DFT results

Compound & System & Method & Remark & Al 2p3/2 BE shift vs. Al bonded to 3 C in AlEt3(g) [eV] \\
\hline
clean (0001) face of Al$_{2}$O$_{3}$ in the alpha phase & Al atom (in C2H5Al; bonded to C, and to 3 O of the surface) of reacted AlEt3 (split into C2H5Al (on O) and 2 × C2H5 (on Al)), adsorbate coverage of 0.73 per nm² & HSE06 ΔSCF on r2SCAN+rVV10 geometries & not checked against measurements; other products may be lower & -0.20 \\